{"compound": "macedonite (PbTiO3)", "system": "interstitial silicon atom", "method": "DD-RSH-CAM", "remark": "a lower state may be missing; this method missed its lab check", "(3+/4+) transition level above the valence band [eV]": 2.53, "(3+/4+) transition level below the conduction band [eV]": 1.35}
{"compound": "freestanding monolayer 2H-WS2 under 2% biaxial tension with one S vacancy", "method": "r²SCAN+rVV10", "remark": "such values missed their lab check", "(−/0) acceptor level above the valence band [eV]": 1.52, "(−/0) acceptor level below the conduction band [eV]": -0.05, "ε(0/-1) vs. vacuum [eV]": -4.30}
{"compound": "corundum (Al2O3)", "system": "substitutional hafnium on the aluminum site, most stable configuration of each charge state", "method": "DD-r²SCAN", "remark": "not checked against measurements", "(0/+) donor level above the valence band [eV]": 7.86, "pressure coefficient of the (+1/0) transition level relative to the valence band maximum [meV/GPa]": 7, "pressure dependence of the (+1/0) level depth below EC, d(EC − ET)/dP [meV/GPa]": 44}
{"compound": "Si2CN4", "space_group": "Aea2", "system": "interstitial Zn", "method": "r²SCAN with HSE06 band edges", "remark": "a lower state may be missing; the host's gap may be too narrow", "(0/2+) transition level above the valence band [eV]": 2.65, "(0/2+) transition level below the conduction band [eV]": 3.12}
{"compound": "monoclinic HfO2", "space_group": "P21/c", "system": "interstitial B, net spin 0 μB at charge +3 and 1 μB at charge +2, in a metastable form at charge +2", "method": "DFT-r2SCAN", "remark": "one charge is never the lowest (negative U); this method missed its lab check", "(2+/3+) triple donor level above the valence band [eV]": 4.17, "(2+/3+) triple donor level below the conduction band [eV]": 0.41}
{"compound": "beta-Si3N4", "space_group": "P63/m", "system": "substitutional iron on the silicon site", "method": "DD-RSH-CAM", "remark": "not converged with the cell's size; less sure for a partly filled d or f shell; a charge may not be stable; the carriers may be the host's own; this method missed its lab check", "(+/2+) double donor level above the valence band [eV]": 0.17, "(+/2+) double donor level below the conduction band [eV]": 6.71}
{"compound": "interstitial oxygen in amorphous InGaZnO4 quenched at 270 K/ps", "system": "at a site where it rests at charge 0 as a peroxide ion, with O bonded to Zn at 1.91 Å, Ga at 2.05 Å, and O bonded to Ga at 1.98 Å, Zn at 1.99 Å", "method": "DFT-r2SCAN", "remark": "a learned potential made the glass; not checked against measurements, and a related check on crystals missed; one site in one model", "(2−/0) transition level above the valence band [eV]": 0.45}
{"compound": "C", "space_group": "Fd-3m", "system": "Mg on C's site", "method": "DFT-HSE06", "remark": "the host's gap may be too narrow", "(0/+) donor level above the valence band [eV]": 1.36, "(0/+) donor level below the conduction band [eV]": 3.93, "(−/0) acceptor level above the valence band [eV]": 2.07, "(−/0) acceptor level below the conduction band [eV]": 3.23, "(2−/−) double acceptor level above the valence band [eV]": 2.95, "(2−/−) double acceptor level below the conduction band [eV]": 2.35}
{"compound": "w-AlN", "system": "hydrogen–hydrogen complex (H_i–H_i), most stable configuration of each charge state", "method": "DFT-r2SCAN", "remark": "the pair may not be bound; not checked against measurements", "(2−/0) transition level above the valence band [eV]": 3.61, "pressure coefficient of the (0/-2) transition level relative to the valence band maximum [meV/GPa]": 11, "pressure dependence of the (0/-2) level depth below EC, d(EC − ET)/dP [meV/GPa]": 31}
{"compound": "wurtzite GaN", "space_group": "P63mc", "system": "B on Ga's site, net spin 1 μB at charge +1 and 0 μB at charge 0", "method": "DD-r²SCAN", "(0/+) donor level above the valence band [eV]": 0.44, "(0/+) donor level below the conduction band [eV]": 3.25}
{"compound": "B-Ta2O5", "space_group": "C2/c", "system": "Se on O's site, on the 8f site with 2 Ta neighbours at a mean 1.92 Å", "method": "r²SCAN with HSE06 band edges", "remark": "the host's gap is unsure", "(2+/4+) transition level above the valence band [eV]": 2.50, "(2+/4+) transition level below the conduction band [eV]": 2.24, "(0/2+) transition level above the valence band [eV]": 2.67, "(0/2+) transition level below the conduction band [eV]": 2.07}
{"compound": "rocksalt MgO", "system": "substitutional yttrium on the magnesium site", "method": "r²SCAN with HSE06 band edges + a polaron self-interaction correction", "remark": "less sure for a partly filled d or f shell; the host's gap may be too narrow; this method missed its lab check", "(0/+) donor level above the valence band [eV]": 6.03, "(0/+) donor level below the conduction band [eV]": 0.51}
{"compound": "free-standing GaSe monolayer with an Cl adatom", "method": "dielectric-dependent range-separated hybrid r²SCAN", "remark": "such values missed their lab check", "(0/+) donor level above the valence band [eV]": 1.68, "(0/+) donor level below the conduction band [eV]": 2.06, "ε(+1/0) vs. vacuum [eV]": -5.11, "(−/0) acceptor level above the valence band [eV]": 2.11, "(−/0) acceptor level below the conduction band [eV]": 1.63, "ε(0/-1) vs. vacuum [eV]": -4.68}
{"compound": "alpha-quartz SiO2", "space_group": "P3221", "system": "N on O's site, net spin 1 μB at charge 0 and 0 μB at charge -1", "method": "HISS", "remark": "this method missed its lab check", "(−/0) acceptor level above the valence band [eV]": 4.54, "(−/0) acceptor level below the conduction band [eV]": 4.44}
{"compound": "diamond cubic Si", "space_group": "Fd-3m", "system": "substitutional zinc dopant, most stable configuration of each charge state", "method": "DD-r²SCAN", "remark": "the spin is unsure", "(−/0) acceptor level above the valence band [eV]": 0.30, "pressure coefficient of the (0/-1) transition level relative to the valence band maximum [meV/GPa]": -4, "pressure dependence of the (0/-1) level depth below EC, d(EC − ET)/dP [meV/GPa]": -13, "observed": "Si (Fd-3m): defect level above the valence band = 0.31 eV (for Zn, 300 K, acceptor)"}
{"compound": "bixbyite In2O3", "space_group": "Ia-3", "system": "substitutional copper on the indium site, In site type: 6 × O at mean 2.18 Å, spin polarization 3 μB at q = +1 and 2 μB at q = 0", "method": "DFT-HSE06", "remark": "the spin is unsure; the host itself traps this carrier about as well", "(0/+) donor level above the valence band [eV]": 0.31, "(0/+) donor level below the conduction band [eV]": 2.29}
{"compound": "beta-Ga2O3", "space_group": "C2/m", "system": "Tc on Ga's site, in its lowest form at each charge", "method": "DFT-HSE06", "remark": "not checked against measurements", "(0/+) donor level above the valence band [eV]": 3.54, "pressure coefficient of the (+1/0) transition level relative to the valence band maximum [meV/GPa]": 7, "pressure dependence of the (+1/0) level depth below EC, d(EC − ET)/dP [meV/GPa]": 39}
{"compound": "interstitial Mg atom in low-density a-SiO2", "system": "most stable site in each amorphous cell, cell-averaged", "method": "DFT-r2SCAN", "remark": "not checked against measurements; the glass is a bond-switching model", "(0/2+) transition level above the valence band [eV]": 3.28}
{"compound": "As substitutional at the Sn site of freestanding single-layer 1T-SnS2", "method": "r²SCAN+rVV10", "remark": "such values missed their lab check", "(0/+) donor level above the valence band [eV]": 0.52, "(0/+) donor level below the conduction band [eV]": 1.44, "ε(+1/0) vs. vacuum [eV]": -6.60, "(−/0) acceptor level above the valence band [eV]": 1.27, "(−/0) acceptor level below the conduction band [eV]": 0.69, "ε(0/-1) vs. vacuum [eV]": -5.85}
{"compound": "cubic ZnSe", "system": "substitutional silicon on the selenium site", "method": "DFT-HSE06", "remark": "the host's gap may be too narrow", "(2+/4+) transition level above the valence band [eV]": 0.34, "(2+/4+) transition level below the conduction band [eV]": 2.08, "(0/2+) transition level above the valence band [eV]": 0.55, "(0/2+) transition level below the conduction band [eV]": 1.87, "(−/0) acceptor level above the valence band [eV]": 1.30, "(−/0) acceptor level below the conduction band [eV]": 1.12}
{"compound": "α-AlF3", "system": "substitutional arsenic on the fluorine site", "method": "DD-RSH-CAM", "remark": "the host's gap may be too wide", "(−/0) acceptor level above the valence band [eV]": 10.64, "(−/0) acceptor level below the conduction band [eV]": 4.87, "(2−/−) double acceptor level above the valence band [eV]": 12.85, "(2−/−) double acceptor level below the conduction band [eV]": 2.67}
{"compound": "ordered Hf0.5Zr0.5O2", "space_group": "Pc", "system": "substitutional fluorine on the oxygen site, atomically ordered alloy, global-minimum geometry for each charge state q", "method": "DD-r²SCAN", "remark": "not checked against measurements", "(−/0) acceptor level above the valence band [eV]": 5.83, "pressure coefficient of the (0/-1) transition level relative to the valence band maximum [meV/GPa]": 8, "pressure dependence of the (0/-1) level depth below EC, d(EC − ET)/dP [meV/GPa]": 5}
{"compound": "4H-SiC", "space_group": "P63mc", "system": "interstitial zinc atom", "method": "DD-RSH-CAM", "remark": "a lower state may be missing; this method missed its lab check", "(0/2+) transition level above the valence band [eV]": 2.70, "(0/2+) transition level below the conduction band [eV]": 0.64}
{"compound": "molybdenite (MoS2)", "space_group": "P63/mmc", "system": "substitutional zinc on the molybdenum site", "method": "DFT-HSE06", "(−/0) acceptor level above the valence band [eV]": 0.22, "(−/0) acceptor level below the conduction band [eV]": 1.22, "(2−/−) double acceptor level above the valence band [eV]": 1.05, "(2−/−) double acceptor level below the conduction band [eV]": 0.40}